[HSE06] scandium zirconium molybdenum oxide ScZrMoO6 [P42nm, tetragonal], (110) face, top layer O, then 2 O, from the bulk band edges: conduction band minimum below the vacuum level = 4.66 eV
[r²SCAN] Cs3O10PU2(100) [C2/c, monoclinic], top layer O, then Cs, from the bulk band edges: conduction band minimum below the vacuum level = 2.82 eV